Calculated properties

formula & case & method & result \\
\hline
the gas-phase reaction Ru(C2H5)Cp(CO) + HOSiH2OSiH2OH → RuH(OSiH2OSiH2OH)(C2H5)Cp(CO) & second reactant: a molecular model of a pair of neighbouring silanols; surface modeled: silica & ωB97M-V//ωB97X-D3(BJ) & Eckart-barrier tunneling enhancement factor at the highest saddle point at 100 °C 2.6; Eckart-barrier tunneling enhancement factor at the highest saddle point at 200 °C 1.8; Eckart-barrier tunneling enhancement factor at the highest saddle point at 300 °C 1.5; Eckart-barrier tunneling enhancement factor at the highest saddle point at 400 °C 1.3 \\
the gas-phase reaction Hf(CH3)2Cp2 + Si(OH)(OSiH3)3 → Hf(CH3)Cp2(OH) + Si(CH3)(OSiH3)3 & second reactant: a molecular model of a lone silanol; surface modeled: silica & ωB97M-V//ωB97X-D3(BJ) & Eckart-barrier tunneling enhancement factor at the highest saddle point at 100 °C 1; Eckart-barrier tunneling enhancement factor at the highest saddle point at 200 °C 1; Eckart-barrier tunneling enhancement factor at the highest saddle point at 300 °C 1; Eckart-barrier tunneling enhancement factor at the highest saddle point at 400 °C 1 \\
exchange reaction SiH(CH₃)₃(g) + SiH₂Cl₂(g) → SiHCl(CH₃)₂(g) + SiH₂ClCH₃(g) & - & ωB97M-V//ωB97X-D3(BJ) & Eckart-barrier tunneling enhancement factor at the highest saddle point at 100 °C 1; Eckart-barrier tunneling enhancement factor at the highest saddle point at 200 °C 1; Eckart-barrier tunneling enhancement factor at the highest saddle point at 300 °C 1; Eckart-barrier tunneling enhancement factor at the highest saddle point at 400 °C 1 \\
gas-phase reaction MoOF4 + HOSiH2OSiH2OH → Mo(OSiH2OSiH2OH)(OH)F4 & second reactant: a molecular model of a pair of neighbouring silanols; surface modeled: silica & ωB97M-V//ωB97X-D3(BJ) (ωB97X-V for some structures) & Eckart-barrier tunneling enhancement factor at the highest saddle point at 100 °C 3.9; Eckart-barrier tunneling enhancement factor at the highest saddle point at 200 °C 2.2; Eckart-barrier tunneling enhancement factor at the highest saddle point at 300 °C 1.7; Eckart-barrier tunneling enhancement factor at the highest saddle point at 400 °C 1.5 \\
gas-phase reaction HfCl₄ + H₂O₂ → Hf(OOH)Cl₃ + HCl & - & ωB97M-V//ωB97X-D3(BJ) & Eckart-barrier tunneling enhancement factor at the highest saddle point at 100 °C 1; Eckart-barrier tunneling enhancement factor at the highest saddle point at 200 °C 1; Eckart-barrier tunneling enhancement factor at the highest saddle point at 300 °C 1; Eckart-barrier tunneling enhancement factor at the highest saddle point at 400 °C 1 \\
the gas-phase reaction CoCp(CO) + SiH3OH → CoH(OSiH3)Cp(CO) & second reactant: a molecular model of a lone silanol, in its smallest model; surface modeled: silica & ωB97M-V//ωB97X-D3(BJ) & Eckart tunnelling factor κ for the highest singlet-path TS at 100 °C 2.9; Eckart tunnelling factor κ for the highest singlet-path TS at 200 °C 1.9; Eckart tunnelling factor κ for the highest singlet-path TS at 300 °C 1.5; Eckart tunnelling factor κ for the highest singlet-path TS at 400 °C 1.4 \\
gas-phase reaction Hf(CH3)2Cp2 + B(OH)(OSiH3)2 → Hf(OB(OSiH3)2)(CH3)2Cp + CpH & second reactant: a molecular model of boron's hydroxyl; surface modeled: silica & ωB97M-V//ωB97X-D3(BJ) & Eckart-barrier tunneling enhancement factor at the highest saddle point at 100 °C 3.2; Eckart-barrier tunneling enhancement factor at the highest saddle point at 200 °C 2; Eckart-barrier tunneling enhancement factor at the highest saddle point at 300 °C 1.6; Eckart-barrier tunneling enhancement factor at the highest saddle point at 400 °C 1.4 \\
gas-phase reaction Hf(CH3)2Cp2 + Si(OH)(OSiH3)3 → Hf(OSi(OSiH3)3)(CH3)2Cp + CpH & second reactant: a molecular model of a lone silanol; surface modeled: silica & ωB97M-V//ωB97X-D3(BJ) & Eckart-barrier tunneling enhancement factor at the highest saddle point at 100 °C 3; Eckart-barrier tunneling enhancement factor at the highest saddle point at 200 °C 1.9; Eckart-barrier tunneling enhancement factor at the highest saddle point at 300 °C 1.6; Eckart-barrier tunneling enhancement factor at the highest saddle point at 400 °C 1.4 \\